When La₂NiPd₃Al₄ in P4̄m2, No. 115 is calculated with r²SCAN, the bare plasma frequency ω_pl is 4.10 eV, the Fermi-surface rms average of v_F is 4.24 ×10⁵ m/s, the ρλ is 13.4 ×10⁻¹⁶ Ω m², the lowest free-carrier plasma energy is 2.69 eV, the maximum plasma energy ħω_p is 4.65 eV and the product of resistivity and electron mean free path along the most favourable axis is 10.3 ×10⁻¹⁶ Ω m².